DFT results

## Mg2GeO4 (space group Fd-3m, no. 227), Cl interstitial
r2SCAN, against HSE06's band edges results
defect acceptor level above the valence band edge: 4.20 eV